Q: What does r2SCAN+D3(BJ) give for W2SSeTe2 [P3m1]?
A: The ΔE$_{f}$ is -0.4 eV per atom.

Q: What does revPBE0 give for BaAgSeF [P4/nmm]?
A: The computed energy band gap is 3.0 eV.

Q: What does DFT (PBEsol) give for Sc4Te3Se [Cmmm] (-1.2% uniaxial strain along [100])?
A: The density of states within about 0.2 eV of the Fermi energy is 0.600 states/eV per atom, the E(ε) − E(0) is 0.694 meV atom⁻¹ and the uniaxial stress σ (positive in tension) is -0.773 GPa.

Q: What does hybrid DFT (HSE06) give for LaSnSbO6 [P-31m]?
A: The energy relative to the P312 ordering is 40.28 meV atom⁻¹.

Task: estimate the DFT (PBEsol) result for MnFeB8 [P2/m].
Answer: density of states within about 0.2 eV of the Fermi energy 0.198 states/eV per atom, spin polarization around the Fermi energy -9.94 %, Hill shear modulus 229.0 GPa, polycrystalline Young's modulus (Hill) 543.7 GPa, highest spin moment of any atom 0.501 μB and Poisson's ratio ν$_{H}$ in the Hill approximation 0.187

Task: estimate the DFT (r2SCAN) result for Ag$_{2}$InAsS$_{4}$ [Fmm2].
Answer: crystal density 4.754 g cm⁻³ and avg. NN distance r$_{NN}$ 2.427 Å

Q: What does DFT (PBEsol) give for NiZnC6N6 [Fm-3m]?
A: The compression modulus is 57 GPa.

Task: estimate the DFT (r2SCAN) result for antifluorite Mg2Ge [Fm-3m].
Answer: crystal density 3.138 g cm⁻³, avg. NN distance r$_{NN}$ 2.752 Å, cell length a 6.355 Å and mean distance d$_{avg}$ of the 8 nearest atoms from the Ge site 2.752 Å
Experiment gives it a density of 3.08 g/cm³ (antifluorite) and a = 6.39 Å.

Task: estimate the DFT (PBEsol) result for MgZn$_{5}$S$_{6}$ [P3m1].
Answer: ΔE$_{f}$ -0.9 eV per atom

Q: What does r2SCAN+rVV10 give for H2Ca2O3 [P-3m1] (-1.6% uniaxial strain along [11-20])?
A: The median of the energy distribution of optical transitions is 10.50 eV, the E(ε) − E(0) is 1.333 meV atom⁻¹ and the uniaxial stress σ (positive in tension) is -1.986 GPa.

Task: estimate the r2SCAN+D3(BJ) result for C$_{3}$H$_{5}$Cl$_{5}$NNb [Pna2$_{1}$].
Answer: computed energy band gap 2.8 eV

Q: What does DFT (PBEsol) give for Zr3TiSe [Pm-3m]?
A: The ΔE$_{f}$ is 0.0 eV per atom.